1. Si(100)-(2×1), with one NH2 and one H on each dimer, and every NH2 on the same side of the row, F atom (bonded to Cl; accepting an H bond from N; one of 3 alike) of intact adsorbed ClF3, coverage 0.85 per nm²: r²SCAN ΔSCF on r²SCAN+rVV10 geometries (remark: not checked against measurements; at best metastable, as a reacted form is lower; less sure, as electrons probably drifted into a level that the hole pulls down) core-level F 1s binding-energy shift (relative to F bonded to Cl in gaseous ClF3, a mean over 3 such atoms) -4.94 eV, final-state (screening) part of the F 1s shift (relative to F bonded to Cl in gaseous ClF3, a mean over 3 such atoms) -2.48 eV
2. clean Si-Co-Si trilayer-terminated CoSi2(111), F atom (bonded to Mo; 3.7 Å above the adsorbate-free surface's top heavy atom; one of 2 alike) of intact adsorbed MoF6, adsorption density 0.91 nm⁻²: RPBE ΔSCF on r²SCAN+rVV10 geometries (remark: not checked against measurements; partly dissociated, with a bond stretched by over 18%; at best metastable, as a reacted form is lower) core-level F 1s binding-energy shift (relative to F bonded to Mo in gaseous MoF6, after adding the adsorbate-free surface's work function) -4.23 eV